Calculated properties

| crystal | space group | system | functional | remark | result |
|---|---|---|---|---|---|
| Si (silicon) | - | Ti interstitial, in the lowest-energy configuration along its migration path | GGA-PBEsol | the same calculation in r2SCAN missed its lab check | principal value of the isotropic elastic dipole tensor, P, for q = +1 and EF = E_VBM (positive = expansive) 3.8 eV |
| body-centered cubic tantalum | - | substitutional Mn impurity | r²SCAN | the same calculation in PBEsol missed its lab check | diagonal component of the isotropic elastic dipole tensor, P11 = P22 = P33 (positive for lattice expansion) -9.4 eV |
| diamond-cubic Ge | Fd-3m | interstitial Al, in the lowest form on its migration path | r²SCAN | this method missed its lab check | principal value of the isotropic elastic dipole tensor, P, for q = +1 and EF = E_VBM (positive = expansive) 10.0 eV |
| MgO | Fm-3m | Mn on Mg's site, in its lowest form at each charge | HSE | the supercell may bias an open shell's anisotropy; not checked against measurements | principal value of the isotropic elastic dipole tensor, P, for q = +2 and EF = E_VBM (positive = expansive) 0.4 eV |
| CaF2-type nickel disilicide | - | P-on-Ni substitution | r²SCAN | not checked against measurements | diagonal component of the isotropic elastic dipole tensor, P11 = P22 = P33 (positive for lattice expansion) 9.6 eV |
| CsCl-type ruthenium aluminide | - | Nb-on-Al substitution | r²SCAN | not checked against measurements | diagonal component of the isotropic elastic dipole tensor, P11 = P22 = P33 (positive for lattice expansion) 7.3 eV |
| fcc cobalt | - | substitutional In impurity | RPBE | this method missed its lab check | diagonal component of the isotropic elastic dipole tensor, P11 = P22 = P33 (positive for lattice expansion) 11.1 eV |
| C (carbon) | Fd-3m | Mg interstitial, in the lowest-energy configuration along its migration path | HSE | the same calculation in r2SCAN missed its lab check | principal value of the isotropic elastic dipole tensor, P, for q = +2 and EF = E_VBM (positive = expansive) 41.1 eV |
| Cu | Fm-3m | Pt on Cu's site | r²SCAN | the same calculation in PBEsol missed its lab check | diagonal component of the isotropic elastic dipole tensor, P11 = P22 = P33 (positive for lattice expansion) 4.9 eV |
| rock-salt zirconium nitride | Fm-3m | O interstitial, in the lowest-energy configuration along its migration path | r²SCAN | not checked against measurements | diagonal component of the isotropic elastic dipole tensor, P11 = P22 = P33 (positive for lattice expansion) 18.1 eV |
| Nb (niobium) | - | substitutional Si impurity | r²SCAN | the same calculation in PBEsol missed its lab check | diagonal component of the isotropic elastic dipole tensor, P11 = P22 = P33 (positive for lattice expansion) -6.4 eV |
| B1 titanium carbide | - | Sb-on-Ti substitution | r²SCAN | not checked against measurements | diagonal component of the isotropic elastic dipole tensor, P11 = P22 = P33 (positive for lattice expansion) 9.4 eV |